Simulation summary

Cr2NiSb3 in R32
functional: r2SCAN
energy of formation: -0.1 eV per atom